First-principles data

We ran LDA on Rb$_2$BaSiO$_4$(111) surface (C2/m, #12) and found that its surface energy is 0.6 J/m².